Simulation summary

Task: estimate the LAK on r2SCAN geometries result for an O atom (bonded to 2 In, 1 Ga and 1 Zn; 2.70 Å from the defect) at an O vacancy holding two H (charge +2; as one H on metal and a hydroxyl; the missing O was bonded to 2 Ga and 1 Zn; nearest metals Ga at 2.0 Å, Zn at 2.1 Å, Ga at 2.5 Å, Ga at 3.1 Å and In at 3.4 Å) in glassy InGaZnO4 (remark: such values missed their lab check; a learned potential made the glass).
Answer: quadrupole coupling C_Q of ¹⁷O -2.69 MHz